ZnAl2O4 spinel in Fd-3m / HSEsol / magnetic moment: 0.0 Bohr magnetons per atom
MnO in P63/mmc / r2SCAN / magnetic moment: 0.0 Bohr magnetons per atom
Nb3Sb4Te3 in Im-3m / r²SCAN+rVV10 / magnetic moment: 0.0 Bohr magnetons per atom
Ba12Ru2O15 in C2/m / r2SCAN / magnetic moment: 0.0 Bohr magnetons per atom
Cr3Si-type Ta3Pt / r2SCAN / magnetic moment: 0.0 Bohr magnetons per atom
K2Zr3Te4 in R3m / rev-vdW-DF2 / magnetic moment: 0.0 Bohr magnetons per atom
NaInGeSe4 in Pnma / r²SCAN+rVV10 / magnetic moment: 0.0 Bohr magnetons per atom
Co7Ni in Fm-3m / r2SCAN / magnetic moment: 1.7 Bohr magnetons per atom
Bi2CuO4 in P4/ncc / r²SCAN+U+rVV10 / magnetic moment: 0.0 Bohr magnetons per atom
PbV2O7 in P21/c / r²SCAN+U / magnetic moment: 0.0 Bohr magnetons per atom
Li2CuAl4Si2 in I4/mmm / r2SCAN / magnetic moment: 0.0 Bohr magnetons per atom
CeTb3Se6 in R3 / r2SCAN (remark: 4f moments left out) / magnetic moment: 0.0 Bohr magnetons per atom